Ca3IrAl3Si2 (P-62m) was studied in r²SCAN (remark: doubtful), where its electronic density of states near the Fermi level (within about 0.2 eV) equals 0.656 states/eV per atom.
A neutral S-on-Se antisite in Mo3ReS6Se2 (Pmm2, no. 25) (24-atom supercell, elemental reference states) was studied in rev-vdW-DF2 (remark: doubtful: the cells may differ in a second way, such as a distortion that only some of them made, so their differences needn't come from the stated change), where its E$_f$ equals -0.8 eV.
Mg2Pb2TeSSe2 (P-1) was studied in LAK (remark: doubtful: it includes the strain energy of another functional's geometry), where its excess enthalpy over a mechanical mixture of C2/m MgPbSSe and C2/m MgPbTeSe equals 25.25 meV/atom.
Within r²SCAN+D3(BJ), Sc2Bi2Sb2Te9 (Cm) is found to have a formation energy of -0.6 eV atom⁻¹.